Relaxed structures from a DFT study of these cases:
- a 2-atom Sn cluster on W(110), with half a layer of O in threefold hollows (2×1)
- a single Sn adatom on W(110), with half a layer of O in threefold hollows (2×1)
- a 3-atom Sn cluster on W(110), with half a layer of O in threefold hollows (2×1)
- a 4-atom Sn cluster on W(110), with half a layer of O in threefold hollows (2×1)
- a 5-atom Sn cluster on W(110), with half a layer of O in threefold hollows (2×1)
- a 6-atom Sn cluster on W(110), with half a layer of O in threefold hollows (2×1)

They can include metastable forms and reference structures, such as a clean host or a free molecule. Learned potentials proposed many of the starting structures, and made any amorphous part.

A slab (O8Sn5W64), relaxed in RPBE with the first 32 atoms held:
77
Lattice="10.9511 0 0 -3.6504 10.3248 0 0 0 26.4" pbc="T T F"
W 0.913 1.291 2
W 3.65 1.291 2
W 6.388 1.291 2
W 9.126 1.291 2
W 0 3.872 2
W 2.738 3.872 2
W 5.476 3.872 2
W 8.213 3.872 2
W -0.913 6.453 2
W 1.825 6.453 2
W 4.563 6.453 2
W 7.301 6.453 2
W -1.825 9.034 2
W 0.913 9.034 2
W 3.65 9.034 2
W 6.388 9.034 2
W 0 0 4.235
W 2.738 0 4.235
W 5.476 0 4.235
W 8.213 0 4.235
W -0.913 2.581 4.235
W 1.825 2.581 4.235
W 4.563 2.581 4.235
W 7.301 2.581 4.235
W -1.825 5.162 4.235
W 0.913 5.162 4.235
W 3.65 5.162 4.235
W 6.388 5.162 4.235
W -2.738 7.744 4.235
W 0 7.744 4.235
W 2.738 7.744 4.235
W 5.476 7.744 4.235
W 0.901 1.3 6.547
W 3.631 1.297 6.502
W 6.381 1.307 6.531
W 9.113 1.305 6.523
W 2.726 3.888 6.499
W 5.481 3.887 6.519
W 8.211 3.888 6.519
W -0.917 6.462 6.525
W 1.811 6.474 6.502
W 4.548 6.467 6.549
W 7.289 6.463 6.499
W -1.841 9.04 6.538
W 0.898 9.049 6.506
W 6.368 9.045 6.505
W -0.004 3.885 6.554
W 3.63 9.049 6.555
W 4.452 2.682 8.747
W 3.552 5.262 8.739
W 8.1 7.809 8.729
W 5.347 0.104 8.78
W 10.829 0.082 8.798
W 1.838 2.551 8.794
W 7.252 2.556 8.765
W 0.922 5.124 8.783
W 6.377 5.138 8.795
W 9.023 5.226 8.79
W -0.035 7.679 8.778
W 5.481 7.72 8.804
W 2.63 7.85 8.799
W -0.929 10.268 8.801
W 4.559 10.291 8.806
W 9.934 2.648 8.865
O 1.415 0.893 10.038
O 0.584 3.525 10.04
O 5.888 3.518 10.017
O -0.424 6.057 10.009
O 4.974 6.066 9.986
O -1.474 8.583 10.006
O 4.125 8.614 10.029
O 6.869 0.899 10.054
Sn 8.576 3.78 11.312
Sn 1.143 8.92 11.281
Sn 9.862 0.942 11.449
Sn 3.795 1.472 11.408
Sn 6.854 1.326 12.214

A slab (O8Sn5W64), relaxed in PBEsol with the first 32 atoms held:
77
Lattice="10.9511 0 0 -3.6504 10.3248 0 0 0 26.4" pbc="T T F"
W 0.913 1.291 2
W 3.65 1.291 2
W 6.388 1.291 2
W 9.126 1.291 2
W 0 3.872 2
W 2.738 3.872 2
W 5.476 3.872 2
W 8.213 3.872 2
W -0.913 6.453 2
W 1.825 6.453 2
W 4.563 6.453 2
W 7.301 6.453 2
W -1.825 9.034 2
W 0.913 9.034 2
W 3.65 9.034 2
W 6.388 9.034 2
W 0 0 4.235
W 2.738 0 4.235
W 5.476 0 4.235
W 8.213 0 4.235
W -0.913 2.581 4.235
W 1.825 2.581 4.235
W 4.563 2.581 4.235
W 7.301 2.581 4.235
W -1.825 5.162 4.235
W 0.913 5.162 4.235
W 3.65 5.162 4.235
W 6.388 5.162 4.235
W -2.738 7.744 4.235
W 0 7.744 4.235
W 2.738 7.744 4.235
W 5.476 7.744 4.235
W 3.629 1.298 6.446
W 2.726 3.889 6.447
W 7.289 6.462 6.447
W 6.369 9.042 6.448
W 0.902 1.3 6.487
W 6.381 1.308 6.462
W 9.114 1.304 6.464
W -0.003 3.888 6.493
W 5.479 3.889 6.461
W 8.211 3.89 6.462
W -0.918 6.462 6.466
W 1.81 6.474 6.452
W 4.547 6.467 6.49
W -1.84 9.038 6.481
W 0.896 9.046 6.451
W 3.629 9.047 6.491
W 7.255 2.557 8.648
W 4.457 2.691 8.642
W 3.557 5.267 8.64
W 8.109 7.812 8.629
W 5.36 0.115 8.651
W 10.843 0.082 8.685
W 1.842 2.546 8.687
W 9.949 2.657 8.739
W 0.924 5.123 8.677
W 6.377 5.135 8.687
W 9.029 5.234 8.686
W -0.032 7.677 8.678
W 5.488 7.717 8.694
W 2.641 7.855 8.69
W -0.924 10.263 8.697
W 4.565 10.286 8.69
O 4.984 6.069 9.841
O 1.403 0.888 9.888
O 6.867 0.895 9.889
O 0.57 3.514 9.884
O 5.89 3.515 9.872
O -0.423 6.052 9.867
O -1.469 8.585 9.864
O 4.133 8.615 9.879
Sn 8.542 3.748 11.089
Sn 1.18 8.94 11.056
Sn 9.791 0.96 11.192
Sn 3.831 1.421 11.166
Sn 6.835 1.369 11.983

A slab (O8Sn5W64), relaxed in RPBE with the first 32 atoms held:
77
Lattice="10.9511 0 0 -3.6504 10.3248 0 0 0 26.4" pbc="T T F"
W 0.913 1.291 2
W 3.65 1.291 2
W 6.388 1.291 2
W 9.126 1.291 2
W 0 3.872 2
W 2.738 3.872 2
W 5.476 3.872 2
W 8.213 3.872 2
W -0.913 6.453 2
W 1.825 6.453 2
W 4.563 6.453 2
W 7.301 6.453 2
W -1.825 9.034 2
W 0.913 9.034 2
W 3.65 9.034 2
W 6.388 9.034 2
W 0 0 4.235
W 2.738 0 4.235
W 5.476 0 4.235
W 8.213 0 4.235
W -0.913 2.581 4.235
W 1.825 2.581 4.235
W 4.563 2.581 4.235
W 7.301 2.581 4.235
W -1.825 5.162 4.235
W 0.913 5.162 4.235
W 3.65 5.162 4.235
W 6.388 5.162 4.235
W -2.738 7.744 4.235
W 0 7.744 4.235
W 2.738 7.744 4.235
W 5.476 7.744 4.235
W 3.635 1.308 6.479
W 6.39 1.29 6.536
W 9.118 1.297 6.535
W -0.014 3.895 6.547
W 2.717 3.891 6.474
W 5.468 3.875 6.523
W 8.205 3.876 6.526
W 1.809 6.466 6.479
W 4.566 6.461 6.538
W 7.289 6.465 6.533
W 0.89 9.043 6.47
W 3.646 9.037 6.527
W 6.374 9.046 6.546
W -1.835 9.053 6.55
W 0.901 1.307 6.556
W -0.935 6.466 6.566
W 5.381 0.074 8.709
W 4.462 2.675 8.691
W 3.543 5.236 8.718
W 2.622 7.841 8.684
W 7.309 2.545 8.831
W 1.833 2.56 8.763
W 9.938 2.652 8.816
W 0.922 5.129 8.774
W 6.348 5.093 8.786
W 0.025 7.715 8.783
W 5.467 7.705 8.848
W 8.113 7.837 8.838
W -0.891 10.302 8.757
W 4.546 10.28 8.843
W 10.85 0.069 8.875
W 9.025 5.245 8.852
O 6.694 0.861 10.005
O 1.551 0.995 10.024
O 5.873 3.417 9.99
O 0.518 3.534 10.006
O 4.905 6.005 10.005
O -0.381 6.068 10.018
O -1.188 8.701 10.049
O 4.02 8.54 10.103
Sn 7.555 6.124 11.247
Sn 9.39 1.331 11.33
Sn 7.424 9.183 11.544
Sn 4.201 9.18 12.287
Sn 6.448 7.429 13.645

A slab (O8Sn5W64), relaxed in PBEsol with the first 32 atoms held:
77
Lattice="10.9511 0 0 -3.6504 10.3248 0 0 0 26.4" pbc="T T F"
W 0.913 1.291 2
W 3.65 1.291 2
W 6.388 1.291 2
W 9.126 1.291 2
W 0 3.872 2
W 2.738 3.872 2
W 5.476 3.872 2
W 8.213 3.872 2
W -0.913 6.453 2
W 1.825 6.453 2
W 4.563 6.453 2
W 7.301 6.453 2
W -1.825 9.034 2
W 0.913 9.034 2
W 3.65 9.034 2
W 6.388 9.034 2
W 0 0 4.235
W 2.738 0 4.235
W 5.476 0 4.235
W 8.213 0 4.235
W -0.913 2.581 4.235
W 1.825 2.581 4.235
W 4.563 2.581 4.235
W 7.301 2.581 4.235
W -1.825 5.162 4.235
W 0.913 5.162 4.235
W 3.65 5.162 4.235
W 6.388 5.162 4.235
W -2.738 7.744 4.235
W 0 7.744 4.235
W 2.738 7.744 4.235
W 5.476 7.744 4.235
W 3.637 1.307 6.428
W 2.718 3.891 6.422
W 1.81 6.465 6.426
W 0.891 9.043 6.418
W 0.902 1.313 6.488
W 6.39 1.289 6.48
W 9.118 1.298 6.475
W -0.015 3.9 6.483
W 5.465 3.873 6.463
W 8.202 3.876 6.47
W -0.936 6.468 6.503
W 4.566 6.461 6.479
W 7.288 6.464 6.473
W 3.645 9.035 6.468
W 6.372 9.046 6.483
W -1.834 9.057 6.483
W 5.382 0.074 8.613
W 4.466 2.676 8.59
W 3.546 5.237 8.617
W 2.62 7.841 8.582
W -0.892 10.3 8.647
W 10.863 0.085 8.743
W 7.312 2.542 8.725
W 1.833 2.56 8.653
W 9.948 2.671 8.7
W 0.924 5.128 8.661
W 6.341 5.086 8.677
W 9.035 5.254 8.741
W 0.026 7.712 8.674
W 5.476 7.701 8.736
W 8.128 7.847 8.711
W 4.546 10.278 8.724
O 5.884 3.416 9.848
O 6.709 0.86 9.861
O 1.537 0.984 9.872
O 0.519 3.531 9.857
O 4.906 6.011 9.857
O -0.383 6.062 9.867
O 4.027 8.542 9.944
O -1.208 8.692 9.894
Sn 7.54 6.162 11.018
Sn 9.404 1.311 11.099
Sn 7.386 9.173 11.298
Sn 4.24 9.236 12.029
Sn 6.392 7.457 13.329

A slab (O8Sn6W64), relaxed in r2SCAN+rVV10 with the first 32 atoms held:
78
Lattice="10.9511 0 0 -3.6504 10.3248 0 0 0 26.4" pbc="T T F"
W 0.913 1.291 2
W 3.65 1.291 2
W 6.388 1.291 2
W 9.126 1.291 2
W 0 3.872 2
W 2.738 3.872 2
W 5.476 3.872 2
W 8.213 3.872 2
W -0.913 6.453 2
W 1.825 6.453 2
W 4.563 6.453 2
W 7.301 6.453 2
W -1.825 9.034 2
W 0.913 9.034 2
W 3.65 9.034 2
W 6.388 9.034 2
W 0 0 4.235
W 2.738 0 4.235
W 5.476 0 4.235
W 8.213 0 4.235
W -0.913 2.581 4.235
W 1.825 2.581 4.235
W 4.563 2.581 4.235
W 7.301 2.581 4.235
W -1.825 5.162 4.235
W 0.913 5.162 4.235
W 3.65 5.162 4.235
W 6.388 5.162 4.235
W -2.738 7.744 4.235
W 0 7.744 4.235
W 2.738 7.744 4.235
W 5.476 7.744 4.235
W 0.893 1.312 6.504
W 3.638 1.302 6.454
W 6.377 1.293 6.495
W 9.114 1.309 6.465
W -0.011 3.895 6.484
W 2.726 3.886 6.476
W 5.464 3.876 6.48
W 8.201 3.88 6.462
W -0.917 6.478 6.494
W 1.824 6.47 6.473
W 4.559 6.465 6.499
W 7.29 6.472 6.458
W 0.908 9.044 6.455
W 3.649 9.044 6.479
W -1.826 9.06 6.486
W 6.379 9.057 6.459
W 5.376 0.059 8.653
W 10.864 0.109 8.7
W 1.836 2.535 8.712
W 7.294 2.519 8.719
W 4.442 2.653 8.693
W 9.912 2.7 8.707
W 0.867 5.136 8.663
W 6.364 5.082 8.66
W 8.998 5.265 8.725
W 0 7.724 8.71
W 5.482 7.709 8.684
W 2.652 7.802 8.71
W 8.118 7.856 8.669
W 4.545 10.246 8.701
W -0.896 10.29 8.702
W 3.542 5.233 8.774
O 6.747 0.842 9.875
O 1.402 0.868 9.898
O 0.511 3.481 9.928
O 5.966 3.456 9.904
O -0.463 6.101 9.9
O 4.149 8.636 9.895
O -1.355 8.661 9.886
O 5.229 6.101 10
Sn 9.476 1.063 11.105
Sn 2.143 6.317 11.122
Sn 7.184 6.654 11.127
Sn 3.511 3.556 11.259
Sn 8.518 3.832 11.275
Sn 0.516 3.87 12.03

A slab (O8Sn6W64), relaxed in r2SCAN+rVV10 with the first 32 atoms held:
78
Lattice="10.9511 0 0 -3.6504 10.3248 0 0 0 26.4" pbc="T T F"
W 0.913 1.291 2
W 3.65 1.291 2
W 6.388 1.291 2
W 9.126 1.291 2
W 0 3.872 2
W 2.738 3.872 2
W 5.476 3.872 2
W 8.213 3.872 2
W -0.913 6.453 2
W 1.825 6.453 2
W 4.563 6.453 2
W 7.301 6.453 2
W -1.825 9.034 2
W 0.913 9.034 2
W 3.65 9.034 2
W 6.388 9.034 2
W 0 0 4.235
W 2.738 0 4.235
W 5.476 0 4.235
W 8.213 0 4.235
W -0.913 2.581 4.235
W 1.825 2.581 4.235
W 4.563 2.581 4.235
W 7.301 2.581 4.235
W -1.825 5.162 4.235
W 0.913 5.162 4.235
W 3.65 5.162 4.235
W 6.388 5.162 4.235
W -2.738 7.744 4.235
W 0 7.744 4.235
W 2.738 7.744 4.235
W 5.476 7.744 4.235
W 0.903 1.306 6.498
W 3.636 1.303 6.45
W 6.382 1.308 6.479
W 9.117 1.307 6.481
W -0.004 3.89 6.512
W 2.728 3.891 6.455
W 5.476 3.884 6.459
W 8.219 3.89 6.478
W -0.926 6.465 6.497
W 1.811 6.474 6.461
W 4.543 6.466 6.497
W 7.29 6.467 6.463
W -1.83 9.046 6.48
W 0.898 9.048 6.458
W 3.63 9.049 6.503
W 6.375 9.045 6.464
W 5.353 0.1 8.684
W 10.844 0.085 8.721
W 1.855 2.546 8.701
W 7.266 2.551 8.683
W 4.461 2.684 8.651
W 0.936 5.119 8.7
W 6.344 5.094 8.663
W 3.559 5.271 8.656
W -0.031 7.665 8.681
W 5.493 7.732 8.713
W 8.114 7.826 8.676
W 2.636 7.85 8.713
W -0.93 10.243 8.694
W 4.567 10.275 8.712
W 9.945 2.65 8.777
W 9.01 5.237 8.752
O 1.441 0.898 9.904
O 6.867 0.885 9.919
O 0.592 3.509 9.907
O 5.888 3.484 9.894
O -0.39 6.047 9.896
O 5.013 6.052 9.909
O -1.389 8.606 9.934
O 4.133 8.606 9.908
Sn 7.272 6.541 11.099
Sn 1.096 8.928 11.089
Sn 3.825 1.448 11.21
Sn 8.668 3.627 11.179
Sn 9.855 0.83 11.264
Sn 6.888 1.363 12

A slab (O8Sn6W64), relaxed in r2SCAN+rVV10 with the first 32 atoms held:
78
Lattice="10.9511 0 0 -3.6504 10.3248 0 0 0 26.4" pbc="T T F"
W 0.913 1.291 2
W 3.65 1.291 2
W 6.388 1.291 2
W 9.126 1.291 2
W 0 3.872 2
W 2.738 3.872 2
W 5.476 3.872 2
W 8.213 3.872 2
W -0.913 6.453 2
W 1.825 6.453 2
W 4.563 6.453 2
W 7.301 6.453 2
W -1.825 9.034 2
W 0.913 9.034 2
W 3.65 9.034 2
W 6.388 9.034 2
W 0 0 4.235
W 2.738 0 4.235
W 5.476 0 4.235
W 8.213 0 4.235
W -0.913 2.581 4.235
W 1.825 2.581 4.235
W 4.563 2.581 4.235
W 7.301 2.581 4.235
W -1.825 5.162 4.235
W 0.913 5.162 4.235
W 3.65 5.162 4.235
W 6.388 5.162 4.235
W -2.738 7.744 4.235
W 0 7.744 4.235
W 2.738 7.744 4.235
W 5.476 7.744 4.235
W 8.202 3.881 6.446
W 0.896 9.04 6.45
W 0.912 1.306 6.502
W 3.641 1.309 6.451
W 6.395 1.315 6.467
W 9.124 1.303 6.471
W -0.006 3.875 6.477
W 2.722 3.892 6.456
W 5.458 3.891 6.503
W -0.926 6.452 6.488
W 1.813 6.462 6.46
W 4.545 6.471 6.508
W 7.282 6.461 6.462
W -1.83 9.045 6.498
W 6.378 9.044 6.477
W 3.639 9.053 6.485
W 9.022 5.223 8.647
W 5.362 0.096 8.659
W 1.848 2.538 8.696
W 7.306 2.55 8.702
W 4.473 2.679 8.653
W 9.939 2.651 8.686
W 0.881 5.089 8.71
W 6.412 5.135 8.716
W 3.56 5.259 8.712
W -0.017 7.676 8.687
W 5.483 7.704 8.731
W 2.618 7.848 8.698
W 8.094 7.815 8.712
W -0.906 10.29 8.692
W 4.527 10.284 8.68
W 10.85 0.046 8.767
O 1.486 0.935 9.898
O 6.832 0.949 9.873
O 0.474 3.449 9.878
O 5.897 3.482 9.852
O -0.588 6.015 9.883
O 5.056 6.027 9.904
O -1.267 8.645 9.93
O 4.13 8.637 9.961
Sn 2.121 6.229 11.013
Sn 9.557 1.121 11.149
Sn 1.108 9.255 11.091
Sn 7.267 8.647 11.294
Sn 4.384 9.046 12.064
Sn 2.026 7.786 13.409

A slab (O8Sn6W64), relaxed in r2SCAN+rVV10 with the first 32 atoms held:
78
Lattice="10.9511 0 0 -3.6504 10.3248 0 0 0 26.4" pbc="T T F"
W 0.913 1.291 2
W 3.65 1.291 2
W 6.388 1.291 2
W 9.126 1.291 2
W 0 3.872 2
W 2.738 3.872 2
W 5.476 3.872 2
W 8.213 3.872 2
W -0.913 6.453 2
W 1.825 6.453 2
W 4.563 6.453 2
W 7.301 6.453 2
W -1.825 9.034 2
W 0.913 9.034 2
W 3.65 9.034 2
W 6.388 9.034 2
W 0 0 4.235
W 2.738 0 4.235
W 5.476 0 4.235
W 8.213 0 4.235
W -0.913 2.581 4.235
W 1.825 2.581 4.235
W 4.563 2.581 4.235
W 7.301 2.581 4.235
W -1.825 5.162 4.235
W 0.913 5.162 4.235
W 3.65 5.162 4.235
W 6.388 5.162 4.235
W -2.738 7.744 4.235
W 0 7.744 4.235
W 2.738 7.744 4.235
W 5.476 7.744 4.235
W 3.634 1.3 6.429
W 2.726 3.89 6.435
W 1.81 6.473 6.437
W 0.899 9.047 6.446
W 0.91 1.31 6.501
W 6.397 1.302 6.466
W 9.117 1.305 6.488
W -0.007 3.889 6.501
W 5.476 3.875 6.487
W 8.208 3.884 6.484
W -0.93 6.47 6.483
W 4.547 6.462 6.483
W 7.291 6.454 6.484
W -1.847 9.043 6.513
W 3.648 9.047 6.503
W 6.382 9.044 6.484
W 5.358 0.112 8.625
W 4.474 2.665 8.623
W 3.546 5.254 8.616
W 10.863 0.09 8.745
W 1.86 2.546 8.676
W 7.276 2.526 8.719
W 0.928 5.122 8.678
W 6.402 5.131 8.745
W 9.031 5.244 8.72
W -0.017 7.663 8.657
W 5.438 7.678 8.695
W 2.61 7.807 8.696
W -0.883 10.3 8.706
W 4.555 10.278 8.731
W 9.938 2.646 8.764
W 8.112 7.841 8.783
O 1.524 0.951 9.927
O 5.804 3.45 9.87
O 0.614 3.541 9.885
O 4.967 6.003 9.868
O -0.407 6.057 9.884
O 4.036 8.601 9.894
O 6.825 0.835 9.972
O -1.207 8.653 9.988
Sn 0.88 9.116 11.04
Sn 8.459 3.847 11.133
Sn 6.706 8.664 11.093
Sn 10.09 1.372 11.327
Sn 6.908 1.406 12.079
Sn 5.462 9.98 13.353

A slab (O8Sn6W64), relaxed in r2SCAN+rVV10 with the first 32 atoms held:
78
Lattice="10.9511 0 0 -3.6504 10.3248 0 0 0 26.4" pbc="T T F"
W 0.913 1.291 2
W 3.65 1.291 2
W 6.388 1.291 2
W 9.126 1.291 2
W 0 3.872 2
W 2.738 3.872 2
W 5.476 3.872 2
W 8.213 3.872 2
W -0.913 6.453 2
W 1.825 6.453 2
W 4.563 6.453 2
W 7.301 6.453 2
W -1.825 9.034 2
W 0.913 9.034 2
W 3.65 9.034 2
W 6.388 9.034 2
W 0 0 4.235
W 2.738 0 4.235
W 5.476 0 4.235
W 8.213 0 4.235
W -0.913 2.581 4.235
W 1.825 2.581 4.235
W 4.563 2.581 4.235
W 7.301 2.581 4.235
W -1.825 5.162 4.235
W 0.913 5.162 4.235
W 3.65 5.162 4.235
W 6.388 5.162 4.235
W -2.738 7.744 4.235
W 0 7.744 4.235
W 2.738 7.744 4.235
W 5.476 7.744 4.235
W 0.905 1.303 6.502
W 3.638 1.299 6.46
W 6.382 1.307 6.484
W 9.12 1.298 6.468
W 0 3.891 6.503
W 2.73 3.887 6.456
W 5.48 3.891 6.475
W 8.21 3.892 6.463
W -0.913 6.465 6.476
W 1.814 6.476 6.461
W 4.548 6.466 6.5
W 7.29 6.459 6.453
W -1.843 9.042 6.49
W 0.902 9.05 6.463
W 3.628 9.047 6.506
W 6.371 9.037 6.456
W 8.104 7.803 8.643
W 5.353 0.105 8.71
W 10.828 0.068 8.73
W 7.258 2.542 8.656
W 1.858 2.552 8.71
W 9.951 2.647 8.73
W 4.47 2.684 8.679
W 0.931 5.118 8.698
W 6.389 5.129 8.713
W 9.028 5.238 8.699
W 3.562 5.254 8.658
W -0.02 7.672 8.697
W 5.491 7.712 8.712
W 2.636 7.845 8.716
W -0.915 10.259 8.7
W 4.556 10.278 8.696
O 1.437 0.883 9.9
O 0.573 3.507 9.905
O 5.927 3.507 9.907
O -0.417 6.054 9.886
O 4.98 6.057 9.859
O -1.47 8.582 9.865
O 4.13 8.607 9.896
O 6.937 0.922 9.953
Sn 8.566 3.8 11.034
Sn 9.843 0.841 11.178
Sn 3.738 1.438 11.197
Sn 1.091 8.899 11.158
Sn 6.515 0.837 12.073
Sn 8.668 2.224 13.425

A slab (O8Sn6W64), relaxed in RPBE with the first 32 atoms held:
78
Lattice="10.9511 0 0 -3.6504 10.3248 0 0 0 26.4" pbc="T T F"
W 0.913 1.291 2
W 3.65 1.291 2
W 6.388 1.291 2
W 9.126 1.291 2
W 0 3.872 2
W 2.738 3.872 2
W 5.476 3.872 2
W 8.213 3.872 2
W -0.913 6.453 2
W 1.825 6.453 2
W 4.563 6.453 2
W 7.301 6.453 2
W -1.825 9.034 2
W 0.913 9.034 2
W 3.65 9.034 2
W 6.388 9.034 2
W 0 0 4.235
W 2.738 0 4.235
W 5.476 0 4.235
W 8.213 0 4.235
W -0.913 2.581 4.235
W 1.825 2.581 4.235
W 4.563 2.581 4.235
W 7.301 2.581 4.235
W -1.825 5.162 4.235
W 0.913 5.162 4.235
W 3.65 5.162 4.235
W 6.388 5.162 4.235
W -2.738 7.744 4.235
W 0 7.744 4.235
W 2.738 7.744 4.235
W 5.476 7.744 4.235
W 3.634 1.304 6.497
W 6.376 1.294 6.54
W 9.112 1.31 6.513
W -0.014 3.889 6.536
W 2.724 3.887 6.522
W 5.464 3.875 6.53
W 8.199 3.88 6.516
W -0.919 6.474 6.544
W 1.821 6.468 6.518
W 4.557 6.461 6.546
W 7.288 6.471 6.508
W 0.906 9.044 6.495
W 3.649 9.042 6.525
W -1.826 9.058 6.529
W 6.378 9.057 6.5
W 0.893 1.31 6.551
W 5.369 0.063 8.728
W 8.114 7.858 8.747
W 10.858 0.112 8.784
W 1.825 2.54 8.805
W 7.283 2.528 8.813
W 4.438 2.656 8.778
W 9.908 2.697 8.811
W 0.86 5.135 8.757
W 6.354 5.099 8.761
W 8.992 5.264 8.826
W -0.008 7.725 8.794
W 5.472 7.713 8.774
W 2.647 7.803 8.79
W -0.908 10.292 8.787
W 4.537 10.258 8.786
W 3.524 5.229 8.867
O 6.739 0.836 9.998
O 1.403 0.869 10.029
O 5.96 3.463 10.04
O -0.445 6.103 10.035
O 4.144 8.643 10.019
O -1.344 8.662 10.016
O 0.511 3.484 10.063
O 5.22 6.114 10.132
Sn 9.521 1.014 11.296
Sn 2.155 6.346 11.297
Sn 7.22 6.735 11.285
Sn 3.532 3.526 11.446
Sn 8.489 3.83 11.465
Sn 0.508 3.793 12.249

A slab (O8Sn6W64), relaxed in PBEsol with the first 32 atoms held:
78
Lattice="10.9511 0 0 -3.6504 10.3248 0 0 0 26.4" pbc="T T F"
W 0.913 1.291 2
W 3.65 1.291 2
W 6.388 1.291 2
W 9.126 1.291 2
W 0 3.872 2
W 2.738 3.872 2
W 5.476 3.872 2
W 8.213 3.872 2
W -0.913 6.453 2
W 1.825 6.453 2
W 4.563 6.453 2
W 7.301 6.453 2
W -1.825 9.034 2
W 0.913 9.034 2
W 3.65 9.034 2
W 6.388 9.034 2
W 0 0 4.235
W 2.738 0 4.235
W 5.476 0 4.235
W 8.213 0 4.235
W -0.913 2.581 4.235
W 1.825 2.581 4.235
W 4.563 2.581 4.235
W 7.301 2.581 4.235
W -1.825 5.162 4.235
W 0.913 5.162 4.235
W 3.65 5.162 4.235
W 6.388 5.162 4.235
W -2.738 7.744 4.235
W 0 7.744 4.235
W 2.738 7.744 4.235
W 5.476 7.744 4.235
W 3.635 1.301 6.442
W 7.288 6.472 6.45
W 0.906 9.044 6.445
W 6.378 9.057 6.45
W 0.892 1.312 6.488
W 6.376 1.293 6.483
W 9.112 1.307 6.455
W -0.013 3.893 6.469
W 2.724 3.886 6.464
W 5.463 3.873 6.465
W 8.199 3.879 6.454
W -0.919 6.477 6.481
W 1.822 6.47 6.462
W 4.558 6.464 6.485
W 3.648 9.044 6.465
W -1.827 9.06 6.472
W 5.378 0.067 8.63
W 0.864 5.138 8.643
W 6.354 5.084 8.64
W 8.121 7.864 8.65
W 10.871 0.116 8.677
W 1.829 2.538 8.69
W 7.293 2.52 8.708
W 4.452 2.66 8.666
W 9.922 2.708 8.68
W 3.55 5.242 8.743
W 9 5.275 8.706
W -0.005 7.724 8.687
W 5.475 7.711 8.663
W 2.652 7.81 8.687
W -0.902 10.292 8.677
W 4.539 10.25 8.683
O 6.746 0.837 9.861
O 1.41 0.873 9.879
O 0.506 3.481 9.906
O 5.958 3.456 9.887
O -0.458 6.099 9.882
O 4.149 8.635 9.876
O -1.343 8.662 9.866
O 5.195 6.096 9.96
Sn 9.503 1.066 11.058
Sn 2.13 6.326 11.079
Sn 7.226 6.63 11.078
Sn 3.455 3.552 11.187
Sn 8.507 3.818 11.217
Sn 0.493 3.888 12.019

A slab (O8Sn6W64), relaxed in RPBE with the first 32 atoms held:
78
Lattice="10.9511 0 0 -3.6504 10.3248 0 0 0 26.4" pbc="T T F"
W 0.913 1.291 2
W 3.65 1.291 2
W 6.388 1.291 2
W 9.126 1.291 2
W 0 3.872 2
W 2.738 3.872 2
W 5.476 3.872 2
W 8.213 3.872 2
W -0.913 6.453 2
W 1.825 6.453 2
W 4.563 6.453 2
W 7.301 6.453 2
W -1.825 9.034 2
W 0.913 9.034 2
W 3.65 9.034 2
W 6.388 9.034 2
W 0 0 4.235
W 2.738 0 4.235
W 5.476 0 4.235
W 8.213 0 4.235
W -0.913 2.581 4.235
W 1.825 2.581 4.235
W 4.563 2.581 4.235
W 7.301 2.581 4.235
W -1.825 5.162 4.235
W 0.913 5.162 4.235
W 3.65 5.162 4.235
W 6.388 5.162 4.235
W -2.738 7.744 4.235
W 0 7.744 4.235
W 2.738 7.744 4.235
W 5.476 7.744 4.235
W 0.909 1.305 6.55
W 3.633 1.299 6.475
W 6.399 1.301 6.515
W 9.118 1.306 6.542
W 2.723 3.891 6.477
W 5.477 3.875 6.532
W 8.207 3.882 6.533
W -0.931 6.468 6.53
W 1.808 6.474 6.48
W 4.548 6.463 6.528
W 7.29 6.454 6.529
W 0.897 9.049 6.492
W 6.38 9.046 6.53
W -0.009 3.885 6.552
W -1.848 9.041 6.561
W 3.649 9.048 6.55
W 5.359 0.113 8.717
W 4.471 2.671 8.7
W 3.545 5.259 8.694
W -0.026 7.673 8.748
W 10.86 0.088 8.843
W 7.274 2.532 8.822
W 1.851 2.551 8.76
W 0.919 5.128 8.762
W 6.391 5.133 8.831
W 9.028 5.241 8.807
W 5.433 7.685 8.783
W 2.607 7.813 8.778
W -0.89 10.301 8.8
W 4.548 10.284 8.829
W 9.936 2.645 8.868
W 8.105 7.838 8.865
O 5.792 3.444 9.998
O 0.628 3.559 10.018
O 4.961 6.004 9.991
O -0.404 6.065 10.011
O 4.035 8.594 10.025
O 6.821 0.838 10.11
O 1.538 0.962 10.059
O -1.221 8.65 10.121
Sn 0.893 9.117 11.203
Sn 8.463 3.907 11.317
Sn 6.703 8.645 11.265
Sn 10.118 1.398 11.514
Sn 6.897 1.41 12.298
Sn 5.518 9.985 13.623
